According to OFR2, FeNi₂HgN (P4/mmm) has an average volume per atom of 11.5 Å³/atom.
According to TM, Pt₂CuGa₂ (P3̄m1) (remark: doubtful: the cell isn't fully relaxed) has a computed band gap of 0.00 eV.
At the DFT-HSE06 level, ZrMn2O6 (P-31m) (at 10 GPa) (remark: not the ground state) shows a lowest optical phonon frequency at Γ (imaginary shown as negative) of 214.1 cm^-1.
At the PET-MAD-S 1.6 (machine-learned potential) level, MgCdHgZnTe₄ (Pm) shows an average volume per atom of 33.1 Å³/atom.